{"formula": "Sc8P3S4", "sg": "C2/m", "case": "Se substituting for P (site 2 of 2), 1 in 6", "xc": "AM05", "remark": "doubtful: it includes the strain energy of another functional's geometry", "substitution energy [eV]": -0.15}
{"formula": "Ti2WAl", "sg": "Fm-3m", "case": "Nb_Ti defect, 1 in 16", "xc": "DFT (r2SCAN)", "substitution energy [eV]": 0.17}
{"formula": "TaNb2CN2", "sg": "P-6m2", "case": "Zr_Nb defect (next to 3 C and 3 N), 1 in 16", "xc": "PET-MAD-S 1.6 (machine-learned potential)", "substitution energy [eV]": -0.72}
{"formula": "InAl4P3Sb2", "sg": "R3m", "case": "Ga_In defect, 1 in 4", "xc": "DFT (PBEsol)", "substitution energy [eV]": -0.21}
{"formula": "Ga3Al5N4P4", "sg": "Pm", "case": "Hg substituting for Ga (next to 3 N and 1 P), 1 in 6", "xc": "MACE-MPA-0 (machine-learned potential)", "substitution energy [eV]": 1.59}
{"formula": "InGa2As3", "sg": "Pmm2", "case": "Al_Ga defect (site 2 of 3), 1 in 8", "xc": "PET-OMat-S (machine-learned potential)", "substitution energy [eV]": -0.29}
{"formula": "Ga6TeSe2S3", "sg": "P3m1", "case": "Cd_Ga defect (site 3 of 6), 1 in 18", "xc": "OFR2", "remark": "doubtful: it includes the strain energy of another functional's geometry", "substitution energy [eV]": 0.84}
{"formula": "MoAgCl6", "sg": "R-3", "case": "Nb_Mo defect, 1 in 4", "xc": "DFT-LDA", "remark": "doubtful: it includes the strain energy of another functional's geometry", "substitution energy [eV]": -2.37}
{"formula": "Sc2InAlN4", "sg": "Cmmm", "case": "Cd_Sc defect, 1 in 8", "xc": "DFT-LDA", "remark": "doubtful: it includes the strain energy of another functional's geometry", "substitution energy [eV]": 6.61}
{"formula": "TaW4Mo3", "sg": "Pmmm", "case": "Re_Mo defect (site 1 of 2), 1 in 12", "xc": "MACE-MPA-0 (machine-learned potential)", "substitution energy [eV]": 0.00}
{"formula": "GeSiO4", "sg": "Cmmm", "case": "Br_O defect (next to 1 Ge and 2 Si), 1 in 16", "xc": "DFT (r2SCAN)", "substitution energy [eV]": 7.98}
{"formula": "MoSi2-type Ti2Pd", "sg": "I4/mmm", "case": "Ru substituting for Ti, 1 in 18", "xc": "DFT (PBEsol)", "substitution energy [eV]": 0.54}